Computed values

[LDA] PtTe2 in P6_3/mmc, no. 194 (remark: doubtful: it includes the strain energy of another functional's geometry): relative energy (octahedral 1T polymorph taken as zero) = 283.9 meV per atom